DFT results

CaTe2 (Pa-3, No. 205), As_Te defect by r2SCAN+rVV10 with HSE06 band edges -> no. of unpaired electrons for defect charge +3 0.00, no. of unpaired electrons for defect charge +1 0.00, no. of unpaired electrons for defect charge 0 1, no. of unpaired electrons for defect charge -1 0.00
α-Zn2V2O7 (C2/c), Zn vacancy by r2SCAN with HSE06 band edges -> no. of unpaired electrons for defect charge +3 1, no. of unpaired electrons for defect charge +2 0.00, no. of unpaired electrons for defect charge +1 1, no. of unpaired electrons for defect charge 0 0.00, no. of unpaired electrons for defect charge -2 0.00
In4O9Sc2 (P-3c1, No. 165), N_O defect, Wyckoff position 12g (0.04, 0.36, 0.92) by r2SCAN with HSE06 band edges (remark: further charges may be stable) -> no. of unpaired electrons for defect charge +3 0.00, no. of unpaired electrons for defect charge 0 1, no. of unpaired electrons for defect charge -1 0.00
SrSeO4 (P21/c), Li on Sr's site by r2SCAN with HSE06 band edges -> no. of unpaired electrons for defect charge +1 0.00, no. of unpaired electrons for defect charge 0 1, no. of unpaired electrons for defect charge -1 0.00
Ca2ZrTiSi2O10 (P-1), P on Si's site by r2SCAN with HSE06 band edges (remark: further charges may be stable) -> no. of unpaired electrons for defect charge +1 0.00, no. of unpaired electrons for defect charge 0 1
NaAgZnF4 (Imma), Ag vacancy by r2SCAN with HSE06 band edges (remark: further charges may be stable) -> no. of unpaired electrons for defect charge 0 1, no. of unpaired electrons for defect charge -1 0.00
Al2AsP (P-4m2), interstitial P by r2SCAN with HSE06 band edges -> no. of unpaired electrons for defect charge +1 0.00, no. of unpaired electrons for defect charge 0 1, no. of unpaired electrons for defect charge -1 0.00
Bi2SSe2 (R3m, No. 160), S_i defect by r2SCAN+rVV10 with HSE06 band edges -> no. of unpaired electrons for defect charge +4 0.00, no. of unpaired electrons for defect charge +3 1, no. of unpaired electrons for defect charge +2 0.00, no. of unpaired electrons for defect charge 0 0.00
LiO2Rb5Te (P4/mmm, No. 123), Te_O defect by r2SCAN+rVV10 with HSE06 band edges -> no. of unpaired electrons for defect charge +1 1, no. of unpaired electrons for defect charge 0 0.00
B4C (Cm, No. 8), S_C defect, crystallographic site 2a located at 0.2, 0, 0.99 by r2SCAN with HSE06 band edges -> no. of unpaired electrons for defect charge +2 0.00, no. of unpaired electrons for defect charge 0 0.00, no. of unpaired electrons for defect charge -1 1, no. of unpaired electrons for defect charge -2 0.00
Se5Si2Sr2 (P21/c, No. 14), V_Sr defect, Wyckoff position 4e at (0.02, 0.16, 0.47) by r2SCAN+rVV10 with HSE06 band edges (remark: further charges may be stable) -> no. of unpaired electrons for defect charge +2 0.00, no. of unpaired electrons for defect charge +1 1, no. of unpaired electrons for defect charge 0 0.00, no. of unpaired electrons for defect charge -2 0.00
O4SrY2 (Fd-3m, No. 227), V_O defect by r2SCAN with HSE06 band edges (remark: further charges may be stable) -> no. of unpaired electrons for defect charge +2 0.00, no. of unpaired electrons for defect charge +1 1, no. of unpaired electrons for defect charge 0 0.00
BaPbF6 (R-3), interstitial F by r2SCAN with HSE06 band edges -> no. of unpaired electrons for defect charge +1 0.00, no. of unpaired electrons for defect charge 0 1, no. of unpaired electrons for defect charge -1 0.00
Zr3N4 (Pnma), interstitial Zr by r2SCAN with HSE06 band edges -> no. of unpaired electrons for defect charge +4 0.00, no. of unpaired electrons for defect charge +3 1, no. of unpaired electrons for defect charge +2 0.00
ordered SrSe0.25S0.75 (C2/m, No. 12), Co_Sr defect, 4i site at (0.37, 0, 0.13) by r2SCAN+rVV10 with HSE06 band edges (remark: further charges may be stable) -> no. of unpaired electrons for defect charge +3 4, no. of unpaired electrons for defect charge 0 3, no. of unpaired electrons for defect charge -1 2
orthorhombic CdCu2GeSe4, Sb_Ge defect by r2SCAN with HSE06 band edges -> no. of unpaired electrons for defect charge +1 0.00, no. of unpaired electrons for defect charge 0 1
Ba2FO3Sc (I4mm, No. 107), O_F defect by r2SCAN with HSE06 band edges (remark: further charges may be stable) -> no. of unpaired electrons for defect charge 0 1, no. of unpaired electrons for defect charge -1 0.00
Ba4N4Ti (P-1, No. 2), O_N defect, 2i site at (0.46, 0.18, 0.13) by r2SCAN with HSE06 band edges -> no. of unpaired electrons for defect charge +1 0.00, no. of unpaired electrons for defect charge 0 1
gamma-B, Al_B defect, Wyckoff position 4g (0.33, 0.98, 0) by r2SCAN with HSE06 band edges -> no. of unpaired electrons for defect charge +2 0.00, no. of unpaired electrons for defect charge +1 1, no. of unpaired electrons for defect charge 0 0.00
sulvanite-type Cu3TaTe4, Ta_i defect by r2SCAN+rVV10 with HSE06 band edges -> no. of unpaired electrons for defect charge +3 0.00, no. of unpaired electrons for defect charge +2 1, no. of unpaired electrons for defect charge +1 2, no. of unpaired electrons for defect charge 0 1, no. of unpaired electrons for defect charge -1 0.00
Tm2Ti2O7 (Fd-3m), interstitial Ti by r2SCAN with HSE06 band edges -> no. of unpaired electrons for defect charge +4 0.00, no. of unpaired electrons for defect charge +3 1, no. of unpaired electrons for defect charge +2 2, no. of unpaired electrons for defect charge -2 0.00, no. of unpaired electrons for defect charge -3 1, no. of unpaired electrons for defect charge -4 0.00
BaN8Si6 (Imm2, No. 44), V_Si defect, Wyckoff 4d, x = 0, y = 0.37, z = 0.48 by r2SCAN with HSE06 band edges -> no. of unpaired electrons for defect charge -3 1, no. of unpaired electrons for defect charge -4 0.00
WMoSe2S2 (P-6m2), Mo vacancy by r2SCAN+rVV10 with HSE06 band edges (remark: further charges may be stable) -> no. of unpaired electrons for defect charge 0 2
gahnite (Al2O4Zn), Mg_Al defect by r2SCAN with HSE06 band edges (remark: further charges may be stable) -> no. of unpaired electrons for defect charge 0 1, no. of unpaired electrons for defect charge -1 0.00
Al3Cs2F12Li (R-3m, No. 166), Ba_Cs defect by r2SCAN with HSE06 band edges -> no. of unpaired electrons for defect charge +1 0.00, no. of unpaired electrons for defect charge 0 1
Na3O6Rb2Re (C2/m, No. 12), Mg_Na defect, 4h site at (0, 0.17, 0.5) by r2SCAN with HSE06 band edges (remark: further charges may be stable) -> no. of unpaired electrons for defect charge +1 0.00, no. of unpaired electrons for defect charge 0 1
Ba2O6SrTe (R-3, No. 148), La_Sr defect by r2SCAN with HSE06 band edges -> no. of unpaired electrons for defect charge +1 0.00, no. of unpaired electrons for defect charge 0 1, no. of unpaired electrons for defect charge -1 0.00
CrMgO4 (Cmcm, No. 63), Cr_Mg defect by r2SCAN with HSE06 band edges -> no. of unpaired electrons for defect charge +2 2, no. of unpaired electrons for defect charge +1 3, no. of unpaired electrons for defect charge 0 4
wurtz-stannite Cu2MgSe4Si, V_Se defect, crystallographic site 2a located at 0, 0.35, 0.89 by r2SCAN with HSE06 band edges (remark: further charges may be stable) -> no. of unpaired electrons for defect charge +1 1, no. of unpaired electrons for defect charge 0 0.00
CaAs (P-62m), Sn on As's site, site 4h at 1/3 2/3 0.22 by r2SCAN+rVV10 with HSE06 band edges (remark: further charges may be stable) -> no. of unpaired electrons for defect charge +1 2, no. of unpaired electrons for defect charge 0 1
ordered ZnTe0.5Se0.5 (Cm, No. 8), Ni_Zn defect, crystallographic site 2a located at 0.24, 0, 0.75 by r2SCAN+rVV10 with HSE06 band edges -> no. of unpaired electrons for defect charge 0 2, no. of unpaired electrons for defect charge -1 1
Hf2RhIrAs2 (Pm), Hf vacancy, site 1a at 0 0 0 by r2SCAN with HSE06 band edges -> no. of unpaired electrons for defect charge +1 1